First-principles data

Formula & Symmetry & Functional & Remark & Relative total energy (Pmn21 phase taken as zero) [meV per atom] \\
\hline
BeSe2Zn & P-4m2 & r²SCAN+D3(BJ) & doubtful: it includes the strain energy of another functional's geometry & 6.36 \\